At the PET-OMat-S (machine-learned potential) level, V_{Cu}⁰ in tetragonal Ba2MgCu2 [No. 127] (40-atom supercell, elemental reference states) (remark: doubtful: the cells may differ in a second way, such as a distortion that only some of them made, so their differences needn't come from the stated change) shows a formation energy of -0.1 eV.